Simulation summary

We ran rev-vdW-DF2 on the Ta(CH₃O)₂(NH)*-to-Ta(CH₃OH)(CH₃O)N* step on an ε-TaN(101̄1) slab terminated by N atoms (remark: this method puts whole depositions too far uphill) and found that its Δ_rE for separately adsorbed species is 1.33 eV.

We ran transition-state theory on ωB97M-V//r²SCAN+rVV10 on dichlorobis(cyclopentadienyl)hafnium adsorbed on a full inhibitor layer of acetic acid (bound by AcOH + NH2* → C2H3O2* + NH3; 4.3 per nm²), less one molecule per cell, on amorphous Si3N4 with 4.3 NH2 and 4.3 NH per nm² (1.16 nm² cell) (remark: not checked against measurements; one patch of a glass that a learned potential made; the slab has a lower form; with estimated vibrations) and found that its activation energy for molecular desorption from the Arrhenius equation at 250 °C is 1.09 eV, its log10(k_des/s⁻¹) for molecular desorption at 150 °C is 4.6, its log10(k_des/s⁻¹) for molecular desorption at 250 °C is 7.1 and its log10(k_des/s⁻¹) for molecular desorption at 350 °C is 8.8.

We ran LC-ωPBE-D3(BJ)/SMD//B3LYP-D4 with no outer waters on the aqueous equilibrium [Cd(H2O)7]²⁺ + C2H4NO2⁻ ⇌ [Cd(C2H4NO2)(H2O)4]⁺ + 3 H2O (ligand, in any protonation state: glycinate) (remark: the same calculation in ωB97M-V/SMD missed its lab check; the method's mean absolute error on like measurements is 8.8 log units) and found that its log10 of the complex formation constant at 25 °C is 15.1.

When an O atom (bonded to 1 In, 1 Ga and 1 Zn; 3.24 Å from the defect) at an O vacancy (charge +2; the missing O was bonded to 2 In and 1 Ga; nearest metals In at 2.4 Å, In at 2.5 Å, Ga at 2.9 Å, Ga at 3.0 Å and Zn at 3.1 Å) in low-density a-InGaZnO₄ model with ρ = 5.53 g·cm⁻³ is calculated with LAK on r²SCAN geometries (remark: such values missed their lab check; a learned potential made the glass), the electric quadrupole coupling constant C_Q of the O-17 nucleus is 4.40 MHz.

We ran DFT-PBEsol on the θ-CuAl₂(110)/B (8.2 nm⁻²)/θ-CuAl₂(110) junction with Al termination below and Al₂ termination above (bottom-to-top order, close-packed directions parallel) (remark: the same calculation in r2SCAN missed its lab check; an idealized interface; the parted faces rebuild; a lower structure may exist) and found that its work of separation W_sep at the weakest plane is 2.49 J m⁻².

We ran LAK on r²SCAN geometries on a Zn atom (bonded to 5 O; 2.40 Å from the defect) at an O vacancy holding two H (charge +2; as one H on metal and a hydroxyl; the missing O was bonded to 4 In and 1 Zn; nearest metals Zn at 2.0 Å, In at 2.3 Å, In at 2.6 Å, In at 2.7 Å and In at 2.8 Å) in a-In-Zn-O (cation ratio In:Zn = 5:1) (remark: such values missed their lab check; a learned potential made the glass) and found that its ⁶⁷Zn quadrupolar coupling constant C_Q is 22.8 MHz.

We ran r²SCAN+rVV10 on the reaction ZnBr* + F* + SiBr4(g) → ZnBr2* + SiFBr3(g) at a top Zn atom (originally bonded to 4 F and 1 O) on fluorinated wz-ZnO(101̄0), 11.9 F nm⁻² (surface area of 1.34 nm² per cell) (remark: not checked against measurements; a state may be metastable; the surface is metastable, as it has a lower form) and found that its reaction energy of the ligand's uptake is -1.08 eV.

We ran LAK with a full core hole on r²SCAN geometries on an O atom (neighbours In at 2.11 Å (which has 6 O), In at 2.12 Å (6 O), In at 2.14 Å (5 O), In at 2.32 Å (6 O); 3.54 Å from the defect) at an O vacancy (charge +2; the missing O was bonded to 3 In; nearest metals In at 1.9 Å, In at 2.2 Å, In at 2.6 Å, In at 3.5 Å and In at 3.7 Å) in amorphous In-Ga-Zn oxide (In:Ga:Zn = 10:1:1) (1 eV broadening, energy scale calibrated to ZnO's measured peak) (remark: not checked against measurements; a learned potential made the glass; the structure isn't a minimum in HSE06; includes a lasting rearrangement of the glass) and found that its O K-edge absorption cross section at the 1st of 2 peaks is 1.18 Mb and its absolute height of the 2nd of 2 peaks in the oxygen K-edge absorption spectrum is 0.89 Mb.

We ran DFT-HSE06 on As at the O position in rhombohedral barium titanate (remark: an unsure finite-size correction; the host's gap is unsure; not checked against measurements) and found that its (+3/+5) CTL above the VBM is 1.80 eV and its (+3/+5) CTL below the CBM is 2.49 eV.

When a Br atom (in Br3Si; bonded to Si; one of 3 alike) of reacted SiBr4 (split into Br3Si (on Si) and Br (on Si)) on bare Si(100), with buckled dimers (p(2×2)) (coverage 0.85 per nm²) is calculated with HSE06 ΔSCF on r²SCAN+rVV10 geometries (remark: not checked against measurements; other products may be lower), the Br 3d5/2 binding energy shift relative to Br bonded to Si in gas-phase SiBr₄ is -1.68 eV.

When a Zn atom (bonded to 4 O; 3.53 Å from the defect) at an O vacancy (charge 0; the missing O was bonded to 2 In and 1 Ga; nearest metals Ga at 1.5 Å, In at 1.8 Å, In at 2.5 Å, Ga at 3.4 Å and Zn at 3.5 Å) in non-crystalline In–Ga–Zn oxide with [In]:[Ga]:[Zn] = 3:1:2 is calculated with HSE06 on r²SCAN geometries (remark: such values missed their lab check; a learned potential made the glass), the ⁶⁷Zn quadrupolar coupling constant C_Q is 12.7 MHz.

We ran r²SCAN+rVV10 on a free-standing (100) film of 6 cation layers cut from polar orthorhombic (Pca21) ZrO2 (polar axis c, 1×2 cell, bare, doped with 1 Si for Zr per 51 Å² cell, dopants in the outermost cation layer) (remark: not checked against measurements; the k-mesh can miss a band edge) and found that its depth of the valence band maximum below the vacuum level of the face near the dopants is 8.08 eV, its ionization energy (IE) on the side opposite the dopants is 7.21 eV, its electron affinity of the surface near the dopants is 4.44 eV, its surface electron affinity on the side of the slab furthest from the dopant atoms is 3.56 eV and its calculated bandgap (counting any surface states) is 3.65 eV.

We ran HSE06 (partly with r²SCAN force constants) + T-matrix and Boltzmann transport on Cd on Al's site in α-Al2O3 (R-3c) (charge -1, no free-carrier scattering, 1e20 defects/cm³, averaged over directions) (remark: the same calculation in r2SCAN missed its lab check on dopants that give free carriers; the defect's scattering is probably a little low; may not be converged in the phonon mesh) and found that its lattice thermal conductivity at 300 K with defect scattering from force-constant changes only is 32.0 W/mK.

We ran scalar-relativistic Hartree-Fock on an isolated pair of neutral Cs and Ir atoms (lowest electronic state found, relative to the separate atoms) (remark: not checked against measurements) and found that its interaction energy at a separation of 0.9 Å is 545.7 eV, its interaction energy at a separation of 1 Å is 346.8 eV and its interaction energy at a separation of 1.1 Å is 221.1 eV.

We ran DD-PBE0 on r²SCAN geometries on amorphous Al₃O₃N with one added In atom (q = +2, E_F = E_g/2 above the VBM, average of the lowest-energy sites of all cells) (remark: not checked against measurements; a learned potential made the glass) and found that its solution energy with a gas-phase In atom as reference is -0.33 eV.

When an O atom (bonded to 1 C at 1.45 Å and 1 Si at 1.69 Å with an angle of 118°; 4.1 Å from the defect's centre; 0.5 Å into the amorphous SiO2 from the interface at the C face (000-1) of 4H-SiC) at an O vacancy (charge +2; 1.7 Å into the amorphous SiO2 from the interface at the C face (000-1) of 4H-SiC) in a stack of SiO₂/4H-SiC structure with polar interfaces is calculated with HSE06 ΔSCF (remark: atoms' shifts narrowly missed their lab check; one small model of the interface), the O 1s binding energy shift with respect to the same atom without the defect is 0.97 eV.

When one Cl2 molecule in a-SiCN:H with 21 at.% H (modeled as Si₄₆N₃₂C₂₆H₂₈) (most stable site in a single supercell, center 1.57 Å from the nearest unperturbed host atom, shortest guest–host distance d(Cl–N) = 2.03 Å, static) is calculated with r²SCAN+rVV10 (remark: the glass is a bond-switching model; for the intact gas, which may also react with the glass; the gas is partly an ion, which semilocal DFT favours), the q_Bader(molecule) is -0.47 e, the length of the intramolecular bond (r_intra) is 2.203 Å, the maximum displacement d_max of any glass atom is 0.68 Å and the strain energy of the glass network is 1.44 eV.

When SiFClI → SiFI + Cl (gas phase) is calculated with CCSD(T)//ωB97X-D3(BJ) (remark: not checked against measurements), the bond cleavage energy at 0 K is 2.79 eV.

When a single lithium atom on free-standing graphene with a V2(555-777) defect is calculated with rev-vdW-DF2 on r²SCAN+rVV10 geometries (remark: not checked against measurements), the activation energy for penetration of the sheet from the site where it lands is 2.86 eV.

We ran PBE0-D3(BJ)//ωB97X-D3(BJ) on the gas-phase dissociative ionization e⁻ + Ta(NtBu)F2 → Ta(NtBu)F⁺ + F + 2 e⁻ (remark: not checked against measurements) and found that its thermochemical threshold at 0 K is 13.54 eV.

When the reaction 3 Rh(Me-amd)(CO)2(g) + 2 Si2H6(g) → Rh3Si4(s) + 3/2 CH3CHNCH3(g) + 3/2 CH3NCCH2(g) + 3 HCN(g) + 6 CO(g) + 9 H2(g) (Me-amd: N,N'-dimethylacetamidinate) is calculated with r²SCAN+rVV10//rev-vdW-DF2 (remark: this method missed its lab check, putting depositions too far uphill), the electronic contribution to the reaction energy is 6.31 eV, the reaction free energy at 200 °C with each gas at 1 bar is -5.17 eV, the reaction free energy at 300 °C with each gas at 1 bar is -7.22 eV and the reaction free energy at 400 °C with each gas at 1 bar is -9.28 eV.

We ran ωB97M-V//ωB97X-D3(BJ) on the gas-phase dissociation RuOBr⁻ → RuBr⁻ + O (remark: not checked against measurements) and found that its energy of dissociation at 0 K is 5.62 eV.

We ran DFT (LDA) on ZrO₂ with the monoclinic P21/c structure and 25% cationic substitution by Ge (stress-free, Zr₂₄Ge₈O₆₄ SQS supercell, one configuration) (remark: the monoclinic phase is strongly distorted) and found that its direction-averaged clamped-strain static permittivity is 22.3, its minimum principal value of the static relative permittivity tensor at fixed strain is 16.5, its middle eigenvalue of the static dielectric tensor at fixed strain is 20.5 and its largest principal static dielectric constant at fixed strain is 30.1.

We ran scalar-relativistic ωB97M-V on a free pair of neutral zinc and cesium atoms (lowest electronic state found, head-on collision, vs. center-of-mass energy) (remark: not checked against measurements) and found that its internuclear separation at closest approach for E = 1 eV is 2.741 Å, its internuclear separation at closest approach for E = 3 eV is 2.253 Å, its internuclear separation at closest approach for E = 10 eV is 1.800 Å, its internuclear separation at closest approach for E = 30 eV is 1.459 Å, its internuclear separation at closest approach for E = 100 eV is 1.136 Å and its internuclear separation at closest approach for E = 300 eV is 0.890 Å.

We ran optB88-vdW//rev-vdW-DF2 on the reaction Sc(CH3NC(CH3)NCH2)* → Sc* + CH3NC(CH3)NCH2* on Al/Sc-terminated Al3Sc(111) precovered with 12.1 N per nm² (in-plane cell area 1.16 nm²) (remark: the same calculation in rev-vdW-DF2 missed its lab check on clean surfaces' barriers; the surface itself rearranges; the layer rearranges into a lower form than its reference; the layer has a lower arrangement that the search missed; counts from the reactant's rearranged layer; the top may be too high, as its layer is in a higher form than the reactant's; may include a further rebuilding of the surface; only an estimate, as no saddle converged) and found that its E_a from the adsorbed reactant is 1.76 eV.

When the reaction TiCl4(g) + 4 SiH3CH3(g) → TiSi2(s) + 2 SiCl2(g) + 4 H2(g) + 4 CH4(g) is calculated with r²SCAN+rVV10//rev-vdW-DF2 (remark: this method missed its lab check, putting depositions too far uphill), the electronic contribution to the reaction energy is 2.15 eV, the reaction free energy at 200 °C with each gas at 1 bar is -0.55 eV, the reaction free energy at 300 °C with each gas at 1 bar is -1.10 eV and the reaction free energy at 400 °C with each gas at 1 bar is -1.65 eV.

When wurtzite AlN with Ca on 8.33% of the cation sites and Si on 8.33% of the cation sites ((0001) film at -2% biaxial strain, one quasi-random Al40Ca4Si4N48 cell) is calculated with DFT-r2SCAN (remark: the same calculation in r2SCAN+rVV10 missed its lab check), the ε_xx^∞ (x ⊥ c) is 4.30 and the high-frequency relative permittivity ε_∞ along c is 4.52.

We ran r²SCAN ΔSCF on r²SCAN+rVV10 geometries on a C atom (in C4H12N2Sn; bonded to 3 H and N; one of 4 alike) of the adsorbed product of the step O-H* + O-Sn(NMe2)3* → (O)2Sn(NMe2)2* + HNMe2 (earlier: Sn(NMe2)4 binds at O-H and loses NMe2 as HNMe2) on amorphous SiO₂ with a surface OH density of 4.1 nm⁻² (adsorption density 0.69 nm⁻²) (remark: not checked against measurements; one small patch, and a learned potential made the glass; the surface is metastable, as it has a lower form; the product may have lower forms) and found that its C 1s CLS w.r.t. C coordinated to 3 H and 1 N in a free Sn(NMe2)4 molecule is 0.67 eV, its C 1s core-electron binding-energy shift excluding final-state relaxation, relative to C coordinated by 3 H and N in gas-phase Sn(NMe₂)₄ is 1.11 eV and its final-state (screening) part of the C 1s shift (relative to C bonded to 3 H and N in gaseous Sn(NMe2)4) is -0.44 eV.

When the aqueous cleavage of the Si-Si bond of SiH2-SiH2 in the ring SiH2(SiH2)4 (a cluster model of amorphous silicon) by HF2⁻ (3 further explicit waters, etchant at 1 mol/L, associative path) is calculated with ωB97M-V/C-PCM//B3LYP-D4 (remark: this method missed its lab check; no saddle was found, so a constrained structure stands in for it; in ωB97M-V/SMD it lies below a neighboring minimum, so is no barrier from that side), the free energy of the second transition state (Si–Si bond breaking) with respect to the isolated reactants at 25 °C is 78.5 kJ/mol.

When the gas-phase dissociation CoH(CO)4⁺ → CoH(CO)3 + CO⁺ is calculated with ωB97M-V//ωB97X-D3(BJ) (remark: not checked against measurements; far from the other functionals; the double hybrid and the other functionals disagree), the energy of dissociation at 0 K is 7.90 eV.

When an In atom (neighbours O at 2.07, 2.08, 2.10 and 2.13 Å; nearest metal Ga at 3.12 Å; 2.49 Å from the defect) at interstitial H (charge +1; as a hydroxyl; nearest metals Zn at 2.4 Å, In at 2.5 Å, Zn at 2.5 Å, In at 2.6 Å and In at 2.6 Å) in non-crystalline In–Ga–Zn oxide with [In]:[Ga]:[Zn] = 4:2:3 is calculated with DFT-r2SCAN (remark: not checked against measurements; a learned potential made the glass; without the cell's charged background, about 0.2 eV higher per unit of positive charge; with the core hole its sign may differ), the initial-state chemical shift of the In 1s binding energy from its mean in the defect-free film is 0.41 eV and the initial-state In 1s core-level shift (CLS) from the same atom's binding energy in the pristine structure is 0.39 eV.

When gaseous GaMe2(dmae) (dmae: 2-dimethylaminoethoxo) is calculated with PBE0-D3(BJ), the μ is 4.63 D, the highest occupied molecular orbital (HOMO) energy is -6.31 eV, the calculated ΔE_HOMO-LUMO is 5.91 eV, the ZPE is 569.9 kJ/mol, the standard-state entropy at 298 K is 467 J/(mol K) and the calculated harmonic wavenumber of the strongest IR absorption band is 1159 1/cm.